First-principles data

- body-centered tetragonal zinc(II) oxide, +1% uniaxial strain along [001]: DFT-PBE theoretical direct band gap 0.760 eV [experiment: unstrained ZnO (hexagonal, P63mc): band gap 3.3 eV]
- PZT 50/50 (Pb2ZrTiO6) (space group #160), +1.6% biaxial strain in the (0001) plane, other dimensions held: DFT (LDA) (remark: doubtful) effective mass of electrons 1.45 m0